Within PBEsol on r2SCAN geometries, Ta_Cu substitutional defect in amorphous Cu50Ta50 (mean over sites) (remark: not checked against measurements; a learned potential made the glass; only 2 sites gave a value) is found to have a substitution energy relative to bulk Ta and bulk Cu of 0.65 eV.
Within r2SCAN+rVV10, a surface O atom (bonded to Si, and to Mo of the adsorbate; 0.5 Å below the adsorbate-free surface's top heavy atom; one of 2 alike) beside the adsorbed product of the step O-H* + O-MoOCl3* → (O)2MoOCl2* + HCl (earlier: MoOCl4 binds at O-H and loses Cl as HCl) on amorphous SiO2 surface at a coverage of 4.1 OH per nm² (coverage 0.69 per nm²) (remark: one small patch, and a learned potential made the glass; the surface is metastable, as it has a lower form; the product may have lower forms) is found to have a d(O–Si) of 1.63 Å and an O–Mo bond length to the adsorbate of 1.87 Å.
Within r2SCAN with semicore states, an In atom (bonded to 6 O at 2.04 to 2.29 Å) in amorphous InGaO_x (In/Ga = 3/1) (defect-free, quenched sample 1) (remark: such values missed their lab check, which had only other elements; a learned potential made the glass) is found to have a ¹¹⁵In nuclear quadrupole coupling constant (C_Q) of -212 MHz.
Within transition-state theory on rev-vdW-DF2//r2SCAN+rVV10, the reaction [C2F3O2]* + Hf(NMe2)4 → NMe2* + [C2F3O2]Hf(NMe2)3* (Hf(NMe2)4 = tetrakis(dimethylamido)hafnium) at a full inhibitor layer of CF3COOH (bound by CF3COOH + OH* → C2O2F3* + H2O; 4.2 per nm²), less one molecule per cell, on amorphous HfO2 with 6.7 OH per nm² (1.19 nm² cell, gas at 10 Pa) (remark: not checked against measurements; from a constrained structure, not a true saddle; one patch of a glass that a learned potential made; the constraint may raise the top; with estimated vibrations) is found to have a log10(k/s⁻¹) from the adsorbed state at 250 °C of 1.1.
Within RPBE//r2SCAN+rVV10, the reaction SnH4(g) → SnH3* + H* (dissociative adsorption) at two neighbouring atoms of a step's edge (bare Si and bare Si) on otherwise H-covered Si(001)-2×1 with unrebonded SB steps (4.73 nm² cell) (remark: not checked against measurements) is found to have an adsorption energy prior to reaction, negative for binding of 0.20 eV and a ΔE_rxn from the separated reactants to the product of -1.93 eV.
Within LAK ΔSCF on r2SCAN geometries, a Zn atom (neighbours O at 1.89, 1.97, 1.99 and 2.12 Å; nearest metal In at 3.10 Å) in amorphous In-Zn oxide (In:Zn = 2:1) (defect-free, quenched sample 2) (remark: not checked against measurements; a learned potential made the glass) is found to have a Zn 2p core-level binding energy shift relative to the Zn average in the defect-free film of -0.26 eV.
Within scalar-relativistic Hartree-Fock, an isolated pair of neutral F and Si atoms (lowest electronic state found, head-on collision, by centre-of-mass energy) (remark: not checked against measurements) is found to have a distance of closest approach r0 at E = 1000 eV of 0.3301 Å and a distance of closest approach r0 at E = 3000 eV of 0.199 Å.
An In atom (neighbours O at 2.01, 2.04, 2.06 and 2.10 Å; nearest metal Zn at 2.88 Å; 4.49 Å from the defect) at an O vacancy (charge +1; the missing O was bonded to 2 Ga and 1 Zn; nearest metals Ga at 1.7 Å, Zn at 2.9 Å, Ga at 3.0 Å, Ga at 3.1 Å and Ga at 3.3 Å) in amorphous oxide with a metal composition of In:Ga:Zn = 1:3:2 was studied in HSE06 on r2SCAN geometries (remark: not checked against measurements; a learned potential made the glass; this method's Ga and In couplings were 30 to 70% too small in two measured radicals; the isotropic part lacks core polarization; this form is never the stable one in HSE06), where its ¹¹⁵In isotropic hyperfine coupling constant equals 234 MHz, its ¹¹⁵In HFCC (smallest-magnitude principal component) equals 229 MHz, its ¹¹⁵In hyperfine coupling tensor principal component (intermediate in magnitude) equals 229 MHz and its largest-magnitude principal value of the ¹¹⁵In hyperfine tensor equals 244 MHz.
Within DD-PBE0 on r2SCAN geometries, an excess Co atom in non-crystalline CaMgSi2O6 (charge 0, mean over cells' lowest sites) (remark: not checked against measurements; a learned potential made the glass; this method may prefer other sites) is found to have an insertion energy relative to an isolated Co atom of -1.02 eV.
Within ωB97X-D3(BJ), gaseous Mo(CO)4(NMe3)⁻ (doublet, anion of: tetracarbonyl(trimethylamine)molybdenum) is found to have a min. Mo-C distance (centre to ligand) of 1.920 Å, a max. central atom-ligand distance d(Mo-C) of 2.020 Å, a Mo–N distance of 2.395 Å, a smallest C–Mo–C valence angle of 88 °, a largest C–Mo–C bond angle of 165 ° and a minimum bond angle θ(C–Mo–N) of 91 °.
Within PBEsol ΔSCF on r2SCAN+rVV10 geometries, a surface N atom (bonded to 2 H and Si, and to Sn of the adsorbate; donating 2 H bonds to N; 0.1 Å below the adsorbate-free surface's top heavy atom) beside intact adsorbed SnCl4 on β-Si3N4(0001) with 6.0 NH2 and 6.0 NH per nm² (coverage 0.67 per nm²) (remark: its lab check passed, but had no case like this) is found to have a N 1s binding energy (referenced to the vacuum level of the adsorbate-free surface, calibrated to one measured line) of 403.01 eV and a ΔBE(N 1s) vs. the substrate peak of 2.46 eV.
Within r²SCAN, an O atom (bonded to 1 In, 1 Ga and 2 Zn; 3.51 Å from the defect) at interstitial H (charge +1; as a hydroxyl; nearest metals Zn at 2.3 Å, Zn at 2.4 Å, In at 2.6 Å, In at 2.6 Å and In at 2.8 Å) in amorphous In-Ga-Zn oxide (In:Ga:Zn = 3:1:2) (remark: not checked against measurements; a learned potential made the glass; without the cell's charged background, about 0.2 eV higher per unit of positive charge; with the core hole its sign may differ) is found to have an O 1s XPS binding energy shift (initial-state approximation) referenced to the mean of all O sites in the defect-free film of 0.89 eV and an initial-state O 1s core-level shift (CLS) from the same atom's binding energy in the pristine structure of 0.13 eV.